r²SCAN+rVV10 predicts that substrate-free 1L 2H-WTe2 with one Ni adatom (remark: the same atoms are lower as another defect; not checked against measurements) has an E^f[D^0] with fcc Ni as the Ni reservoir of 2.05 eV.

DFT-r2SCAN predicts that As on Ga's site at the As core of the perfect 60° dislocation in GaAs (space group F-43m) (Burgers vector 1/2⟨110⟩, line along ⟨110⟩, glide plane (111), core structure: glide set, with a 5/7 ring and a single period, one defect per 16.0 Å of line) has a nearest-neighbour distance of As in the bulk, charge state +1 of 2.55 angstrom, a net charge on the arsenic atom from Löwdin population analysis, for the bulk defect with total charge +1 of 0.22 e and a Hirshfeld magnetic moment of As in the bulk in charge state +1 of 0.07 Bohr magnetons.

ωB97X-D3(BJ) predicts that gas-phase ligand exchange between RhCl(PF3)2 and SiH(CH3)3 to form RhH(PF3)2 and SiCl(CH3)3 has a Rh–Cl bond distance (reacting bond, first reactant) of 2.26 angstrom, a MBO of the reacting Rh–Cl bond in reactant 1 of 0.86, a Rh partial charge in the first reactant (Hirshfeld scheme) of 0.13 e, a Si–H interatomic distance for the bond undergoing reaction in the second reactant of 1.49 angstrom, a Mayer bond order (MBO) of the reactive Si–H bond in the second reactant of 0.94 and a Si Hirshfeld charge (reactant 2) of 0.36 e.

RPBE//rev-vdW-DF2 predicts that Ti(CH3NCH2)(N(CH3)2) adsorbed on Al-terminated Al3Ti(110) precovered with 8.6 C per nm² (surface cell area 1.4 nm²) (remark: the same calculation in rev-vdW-DF2 missed its lab check on clean surfaces; the surface itself rearranges; the layer rearranges into a higher form than its reference, and a lower one may exist; the layer has a lower arrangement that the search missed; may include a further rebuilding of the surface) has an energy of formation from Ti(s), CH4(g), NH3(g) and H2(g) of 2.56 eV.

rev-vdW-DF2 gives MoBr4* → MoBr3* + Br* on Si-terminated tetragonal MoSi2(112) with 6.5 Br/nm² preadsorbed (surface cell area 1.24 nm²) (remark: the layer has a lower arrangement that the search missed; the saddle has no imaginary mode on a rigid slab; the surface itself rearranges; the layer rearranges into a higher form than its reference, and a lower one may exist; getting through the layer probably has a higher barrier) a transition-state Mo–Br bond length for the bond being broken of 2.99 angstrom, a q_Bader(ads) at the TS of -0.82 e and a ZPVE correction to the forward barrier height of 0.01 eV.

harmonic transition-state theory on optB88-vdW//rev-vdW-DF2 gives the reaction Ru(tmm)(CO)3* → Ru(tmm)(CO)2* + CO* on Ru(10-15) precovered with 2.4 tmm per nm² (1.69 nm² cell, tmm: trimethylenemethane) (remark: the same calculation in rev-vdW-DF2 missed its lab check on clean surfaces' barriers; may be too fast, as any rise to the separated fragments isn't counted) a log10 of the reactive sticking coefficient at 300 °C, neglecting site blocking by the layer of 0.0.

r²SCAN on r²SCAN+rVV10 geometries predicts that a free-standing (101) film of 6 cation layers cut from tetragonal (P42/nmc) ZrO2 (indexed on a 3.6 × 3.6 × 5.2 Å cell, bare, doped with 2 Ga for Zr and 1 O vacancy per 45 Å² cell, dopants in the second cation layer) (remark: the same calculation in r2SCAN+rVV10 missed its lab check; the doped film is only metastable with the dopants in the middle) has a Ga segregation energy relative to the film center, negative when favorable of -0.404 eV per Ga.

PBEsol on r²SCAN geometries predicts that a W vacancy (in the electrode's outer plane that the polarization points towards; nearest its centre are O at 1.4 Å, W at 2.2 Å and O at 2.3 Å) in a stack of orthorhombic Hf0.5Zr0.5O2 between W(001) electrodes with 6.0 more O per nm² (remark: atoms' shifts narrowly missed their lab check; one small model of the interface; the stack has a lower, rebuilt form; includes a wider rearrangement of the stack; atoms move off their sites) has a defect-induced initial-state W 4f core-level shift for one atom 3.5 Å from the defect center of 0.05 eV, a defect-induced initial-state W 4f core-level shift for one atom 3.7 Å from the defect center of -0.21 eV, a defect-induced initial-state Zr 3d core-level shift for one atom 3.8 Å from the defect center of 0.10 eV, a defect-induced initial-state O 1s core-level shift for one atom 3.8 Å from the defect center of 0.46 eV and a defect-induced initial-state O 1s core-level shift for one atom 3.9 Å from the defect center of -0.33 eV.

DFT-r2SCAN predicts that an interstitial N atom (N_i) in sapphire (alumina) (total magnetic moment 1 μB for q = +2 and 2 μB for q = +1) (remark: the same atoms are lower as another defect; a lower electronic state was found; such values missed their lab check) has a ħΩ (charge +2, +2/+1 configuration coordinate) of 85 meV, an E_rel (q = +1, from the q = +2 geometry) of 5.44 eV, a Huang–Rhys factor on the q = +1 potential energy surface, starting from the q = +2 structure of 99 and a ħΩ (charge +1, +2/+1 configuration coordinate) of 53 meV.

RPBE gives B diffusion along the Σ5 (001) twist grain boundary in bcc Mo (remark: the same calculation in r2SCAN missed its lab check) an E_a along [310], with any defect formation energy included of 1.77 eV, an E_a along [-130], with any defect formation energy included of 1.77 eV, a minimum activation energy over directions, referenced to bulk diffusion of 0.57 eV and a Q_gb − Q_v + E_seg (minimum over directions, E_seg < 0 for segregation) of -2.61 eV.

DFT-r2SCAN predicts that P replacing Si paired with B replacing Si (PSi–BSi) in hafnon (hafnium silicate) (charge 0, Cs symmetry, atom: the defect's P, with 4 O as neighbours) has a maximum eigenvalue of the atom's 3×3 on-site Hessian block (all other atoms frozen) of 74.9 eV/Å², an on-site force constant along the intermediate principal axis (all other atoms fixed) of 56.9 eV/Å² and a smallest eigenvalue of the on-site force-constant matrix with all other atoms held fixed of 56.7 eV/Å².

PBEsol ΔSCF on r²SCAN geometries predicts that an O interstitial paired with Hf replacing La (O_i–Hf_La) in hexagonal lanthanum oxide (space group P-3m1) (charge -1, atom: O with 1 Hf at 1.95 Å, 1 O at 2.42 Å and 3 La at 2.52 to 2.53 Å, part of the defect) (remark: such values missed their lab check) has an O 1s core-level shift with respect to the site-averaged pristine bulk value of -0.42 eV.

DD-PBE0 on HSE06 geometries gives an O interstitial paired with Si replacing Hf (O_i–Si_Hf) in ferroelectric orthorhombic hafnium oxide (charge -1, spin 1/2, about C1 symmetry, nucleus: Hf with 7 O at 2.03 to 2.21 Å, 3.42 Å from the atom with the most spin) (remark: this charge is never the stable one; the electron may be partly the host's own) a net unpaired spin inside the atomic Voronoi polyhedron of 0.004 electrons.

RPBE//rev-vdW-DF2 predicts that RhCl3 adsorbed on Rh(111) precovered with 11.9 H per nm² (1.01 nm² cell) (remark: the same calculation in rev-vdW-DF2 missed its lab check on clean surfaces; an adsorbed state may be short-lived; it may split as it lands) has a change in adsorption energy relative to the clean surface (positive = weaker binding) of 1.24 eV.

DLPNO-CCSD(T)/CBS//B3LYP-D4 plus ωB97M-V/SMD solvation predicts that aqueous silicon–hydrogen bond oxidation in the SiH(SiH3)2–H cluster model of Si with HOCl as the oxidizer (single-step oxidation in 1 M etchant, 3 extra water molecules treated explicitly) (remark: this method missed its lab check; the change with temperature is unreliable; only the oxidant's O transfer was searched, and its Cl transfer may be much faster) has a log10 of the Eyring rate constant per bond (s⁻¹) at 80 °C and 1 M etchant of -8.6.

DFT-r2SCAN predicts that an interstitial N atom paired with an interstitial C atom (N_i–C_i) in Si (silicon) (total magnetic moment 1 μB for q = 0 and 0 μB for q = -1) (remark: such barriers missed their lab check, and real ones can be far lower) has a classical electron trapping barrier from configuration-coordinate potential energy curves, defect charge 0 before capture of 0.03 eV, a Marcus-theory energy barrier to electron capture, initial charge 0 of 0.03 eV and a Marcus barrier for hole capture in charge state -1 of 1.04 eV.